DFT results

Within GGA-PBEsol, the band of the Si-O stretch of OH bonded to Si (mixed with the motion of the slab's own bonds; 4 modes per cell) at the reacting site after the step O-H* + SiMe3(NEt2) → O-SiMe2(NEt2)* + CH4 on amorphous SiO₂ surface with 4.1 OH groups per nm² (supercell cross-section 1.5 nm²) (remark: not checked against measurements; one small patch, and a learned potential made the glass; the product may have lower forms; rough, from few k-points) is found to have an infrared intensity (per cell, summed over both in-plane directions) of 750 km/mol. Within GGA-PBEsol, the band of the symmetric N-H stretch of weakly hydrogen-bonded NH2 bonded to Si (7 modes per cell) at the reacting site before the step N-H* + HfI4 → N-HfI3* + HI on β-Si₃N₄(0001) surface terminated with 6.0 NH₂ and 6.0 NH per nm² (supercell cross-section 1.5 nm²) (remark: not checked against measurements) is found to have an infrared intensity (per cell, field normal to the surface) of 16 km/mol. Within r2SCAN+rVV10, the band of the Si-H stretch of SiH bonded to three Si (one mode per cell) at the reacting site after the step AsH3(g) → AsH2* + H* (at an adatom and the nearest rest atom (bare Si and bare Si)) on clean Si(111)-2×2 with adatoms (1.5 nm² cell) (remark: not checked against measurements; the product may have lower forms) is found to have an infrared intensity (per cell, field normal to the surface) of 6.7 km/mol.